At the DFT-PBE level, phenacite-type Ge<sub>3</sub>N<sub>4</sub> (+1% biaxial strain in the (0001) plane) shows a lattice constant a of 8.211 Å, a lattice constant c of 3.101 Å, a density of 5.024 g/cm³, a mean distance to the nearest neighbour of 1.861 Å, a shortest distance from Ge to its first shell of neighbours of 1.861 Å and a longest distance from Ge to its first shell of neighbours of 1.877 Å. In the lab, unstrained Ge3N4 (phase not stated) shows a density of 5.25 g/cm³ (300 K). In the lab, unstrained Ge3N4 (β, P63/m) shows a = 8.028, c = 3.077 Å.
At the DFT-PBE level, NbWO4 (Cmmm) (at 6 GPa) shows a calculated band gap of 0.00 eV.